| Formula | Space group | System | Theory | Remark | Electron effective mass m* [m0] | experimental value |
|---|---|---|---|---|---|---|
| rhombohedral Al4C3 | - | - | revPBE | - | 0.34 | - |
| Cd2 Mg6 S5 Se3 | P3m1, No. 156 | (0001) biaxial strain, ε = -1.5% | PBEsol | - | 0.21 | - |
| MgZnSnO4 | Imma | at 1.5 GPa | PBEsol | - | 0.28 | - |
| In3 O6 Sc1 | R3, No. 146 | (0001) biaxial strain, ε = +0.8% | PBE | - | 0.26 | - |
| La2 O9 Si3 | P6_3/m, No. 176 | - | PBE | doubtful | 1.84 | - |
| Cd2 Se1 Te2 Zn1 | Imm2, No. 44 | (100)-plane biaxial strain: +3%, cell clamped out of plane | r²SCAN | - | 0.08 | - |
| Sc2GaAlO6 | R3 | - | PBE | - | 0.75 | - |
| beta-Y2Si2O7 | - | - | PBEsol | - | 0.51 | - |
| Cd1 Hg1 Te3 Zn1 | Imm2, No. 44 | (001) biaxial strain, ε = +3% | GLLB-SC | - | 0.04 | - |
| γ-Si3N4 | Fd-3m, No. 227 | (110) biaxial strain, ε = -1.6% | r2SCAN+D3(BJ) | - | 0.39 | Si3N4 (amorphous): electron mass 0.5 m_e (film, approximate value) |
| Mo1 S1 Se1 | P-6m2, No. 187 | (0001) biaxial strain, ε = +1% | vdW-DF-C09 | - | 0.61 | - |
| O2 Sn1 Zn1 | P4mm, No. 99 | - | vdW-DF-cx | - | 0.50 | - |
| Cl3 Cs1 Cu2 | Cmcm, No. 63 | (001) biaxial strain, ε = +3% | r²SCAN | - | 0.44 | - |
| Ca5 Cd1 O6 | Cm, No. 8 | - | PBE | - | 0.43 | - |
| B3 AgBr | - | (001) biaxial strain, ε = +0.5% | r²SCAN | - | 0.24 | unstrained AgBr (rocksalt, Fm-3m): electron mass 0.288 m_e (polaron mass, cyclotron resonance) |
| 1T-HfS2 | P-3m1, No. 164 | -1% axial strain in the [1-100] direction | LDA | doubtful | 0.50 | - |
| Ge2 S1 Sb2 Te4 | R3m, No. 160 | - | vdW-DF-C09 | - | 0.20 | - |
| GaAl7P8 | R3m | - | LDA | - | 0.33 | - |
| Ga1 In1 S3 | C2/m, No. 12 | (001)-plane biaxial strain: +1%, cell clamped out of plane | PBEsol | - | 0.11 | - |
| Cd1 Mg1 O3 Zn1 | P3m1, No. 156 | (0001)-plane biaxial strain: -3%, cell clamped out of plane | PBEsol | - | 0.22 | - |
| Al2 La1 O6 Y1 | R32, No. 155 | (10-10) biaxial strain, ε = -2% | PBEsol | doubtful: the cells may differ in a second way, such as a distortion that only some of them made, so their differences needn't come from the stated change | 0.91 | - |
| Ba1 O6 Sr1 Ti2 | P4mm, No. 99 | (001) biaxial strain, ε = +3% | optB88-vdW | - | 0.63 | - |
| Ba3 O9 Sn1 Ti2 | Cmmm, No. 65 | +2.4% axial strain in the [100] direction | r2SCAN+D3(BJ)-ATM | - | 2.06 | - |
| ordered CdTe0.5Se0.5 | P-4m2, No. 115 | (110) biaxial strain, ε = -1.2% | PBEsol | - | 0.04 | - |
| Pb2ZrSnO6 | I4/m | - | mBJ | - | 0.37 | - |
| Ag1 O3 Ta1 | Pm-3m, No. 221 | (001)-plane biaxial strain: -3%, cell clamped out of plane | r²SCAN | - | 0.36 | - |
| Ba3 O8 Sr1 Zr2 | Amm2, No. 38 | +1.5% axial strain in the [001] direction | PBE | doubtful | 0.53 | - |
| NaLaPb2O6 | I-42m | - | mBJ | - | 0.27 | - |
| Al1 B7 N8 | Fmm2, No. 42 | under 0.5 GPa pressure | PBE+D3(BJ) | - | 0.90 | - |
| Hg1 I6 Pb2 | P3m1, No. 156 | - | LDA | - | 0.72 | - |
| Cd4Pb2S5Te | P3m1 | - | revPBE | - | 0.29 | - |
| ordered Sn0.5Si0.5O2 | Pc, No. 7 | (001) biaxial strain, ε = +1% | TPSS | - | 0.63 | - |